First-principles data

## amorphous SiO2 with a surface OH density of 4.1 nm⁻², band of the antisymmetric Si-O stretch of O bonded to two Si (mixed with the O-C stretch of CH3 bonded to O; one mode per cell) at the reacting site after the step O-H* + Si(nPr)(OMe)3 → O-Si(OMe)3* + C3H8, A_cell = 1.5 nm²
r2SCAN+rVV10 results
remark: such values missed their lab check in r2SCAN+rVV10; one small patch, and a learned potential made the glass; the product may have lower forms
harmonic vibrational frequency: 1136 cm⁻¹
harmonic vibrational frequency upon H-to-D isotopic substitution: 1151 cm⁻¹